| Formula | Symmetry | Method | Result |
|---|---|---|---|
| Ac<sub>2</sub>ScAlO<sub>6</sub> | C2/m, No. 12 | r2SCAN with the gap of HSE06, with independent particles | highest principal refractive index n<sub>max</sub> (λ → ∞) 2.05; Wemple–DiDomenico oscillator energy 10.5 eV |
| Cu2Zn3Se5 | R3m | r²SCAN | minimum principal-axis plasma energy ħω_p,min 0.71 eV; intermediate principal plasma energy normalized to the largest 1; solar-weighted absorptance of a planar surface 65 %; daylight transmittance at a film thickness of 10 nm 90 %; plasmonic quality factor −ε<sub>1</sub>/ε<sub>2</sub> at 633 nm 0.00; reflectivity at 633 nm 5 % |